DFT results

* Nb2AlC MAX phase (P63/mmc), neutral Al-on-C antisite, 32-atom cell, from the pure elements: DFT-PBE (remark: doubtful: it includes the strain energy of another functional's geometry) formation energy 6.12 eV
* LiAgTa2O6 (R3, no. 146), neutral tantalum vacancy (site 2 of 2), 40-atom cell, from the pure elements: TPSS (remark: doubtful: it includes the strain energy of another functional's geometry) formation energy 13.37 eV
* ordered Zr0.5Ti0.5Si (Pmn21, no. 31), neutral zirconium-on-titanium antisite defect, 32-atom cell, from the pure elements: DFT-r2SCAN (remark: doubtful: it includes the strain energy of another functional's geometry) formation energy -0.08 eV
* wurtzite AlP (P63mc, no. 186), neutral aluminum vacancy, 36-atom cell, Al-rich: DFT-r2SCAN (remark: doubtful: the run may have ended in a false, metastable or unconverged electronic or spin state) formation energy 5.57 eV
* InGaPAs (R3m), neutral P-on-Ga antisite, 28-atom cell, from the pure elements: PET-OMAD-S (machine-learned potential) formation energy 2.03 eV
* BiSbAs2O10 (P-1, no. 2), neutral oxygen vacancy (site 3 of 5), 28-atom cell, from the pure elements: DFT (LDA) (remark: doubtful: it includes the strain energy of another functional's geometry) formation energy 1.10 eV
* SiGe (Cm), neutral Si vacancy (next to 1 Ge and 3 Si), 36-atom cell, Ge-rich: DFT-r2SCAN (remark: doubtful: it includes the strain energy of another functional's geometry) formation energy 3.17 eV
* ordered W0.5Mo0.5Te2 (P-6m2, no. 187), neutral molybdenum vacancy, 24-atom cell, from the pure elements: optB88-vdW (remark: doubtful: it includes the strain energy of another functional's geometry) formation energy 2.58 eV
* ordered Mg0.5Zn0.5O (P3m1, no. 156), neutral zinc-on-magnesium antisite defect, 36-atom cell, from the pure elements: PBE+D3 (remark: doubtful: it includes the strain energy of another functional's geometry) formation energy 2.35 eV
* In2AlSb3 (P3m1), neutral Sb vacancy (next to 4 In), 24-atom cell, from the pure elements: DFT-PBE (remark: doubtful: it includes the strain energy of another functional's geometry) formation energy 1.32 eV
* NbW2MoS8 (P-6m2), neutral S-on-W antisite, 36-atom cell, from the pure elements: r2SCAN+SOC (remark: doubtful: it includes the strain energy of another functional's geometry) formation energy 6.52 eV
* GaAl6PAs6 (P1), neutral Al vacancy (site 6 of 6), 28-atom cell, from the pure elements: DFT-PBEsol formation energy 4.13 eV
* SrGa2H2 (P-3m1), neutral Sr vacancy, 40-atom cell, from the pure elements: DFT (LDA) (remark: doubtful: it includes the strain energy of another functional's geometry) formation energy 3.74 eV
* ordered Ge0.25Si0.75O2 (C2, no. 5), neutral silicon vacancy (site 2 of 2), 24-atom cell, from the pure elements: DFT-PBEsol (remark: doubtful: it includes the strain energy of another functional's geometry) formation energy 15.58 eV
* ZnSnAsSb (R3m, no. 160), neutral antimony vacancy, 28-atom cell, from the pure elements: SevenNet-l3i5 (machine-learned potential) formation energy 0.52 eV
* ZnSnAsP (Cc), neutral P vacancy, 32-atom cell, from the pure elements: r2SCAN+D3(BJ)-ATM (remark: doubtful: it includes the strain energy of another functional's geometry) formation energy 1.97 eV
* MoN (P63/mmc, no. 194), neutral molybdenum vacancy (site 1 of 2), 32-atom cell, Mo-rich: PBE+rVV10L (remark: doubtful: it includes the strain energy of another functional's geometry) formation energy 0.89 eV
* ThAl3 (P63/mmc, no. 194), neutral thorium-on-aluminum antisite defect, 24-atom cell, Th-rich: PET-OMat-S (machine-learned potential) formation energy 1.38 eV
* TiNi2AuZn2 (P4mm, no. 99), neutral interstitial boron, 24-atom cell, from the pure elements: MACE-MPA-0 (machine-learned potential) formation energy 0.50 eV
* ordered Hf0.75Zr0.25O2 (Pmm2, no. 25), neutral interstitial copper, 24-atom cell, from the pure elements: DFT-PBEsol formation energy 5.65 eV
* Sb2AsS2 (C2/m, no. 12), neutral sulfur-on-arsenic antisite defect, 30-atom cell, from the pure elements: MACE-MPA-0 (machine-learned potential) (remark: doubtful: it includes the strain energy of another functional's geometry) formation energy -0.06 eV
* ordered Zr0.5Ti0.5O2 (Pmc21, no. 26), neutral titanium vacancy, 24-atom cell, from the pure elements: DFT-PBE formation energy 15.50 eV
* Ti2W3CN4 (P3m1, no. 156), neutral tungsten-on-titanium antisite defect (site 1 of 2), 40-atom cell, from the pure elements: DFT-PBEsol formation energy 1.72 eV
* tetragonal MgF2, neutral native fluorine interstitial, under -2.4% of biaxial strain in the (001) plane, 24-atom cell, Mg-rich: PBE+D3 (remark: doubtful: it includes the strain energy of another functional's geometry) formation energy 6.86 eV